DFT results

Task: estimate the hybrid DFT (HSE06) result for Fe on Si's site in α-quartz SiO2 (P3221) (charge -1, spin 5/2, about C2 symmetry, nucleus: O with 2 Si at 1.60 to 1.62 Å, 4.34 Å from the atom with the most spin, mean of 2 alike).
Answer: ¹⁷O principal hyperfine coupling constant (smallest in magnitude) -0.66 MHz, intermediate-magnitude principal value of the ¹⁷O hyperfine tensor -0.70 MHz, ¹⁷O principal hyperfine coupling constant (largest in magnitude) -1.27 MHz and core-polarization contribution to the ¹⁷O isotropic hyperfine coupling constant 0.06 MHz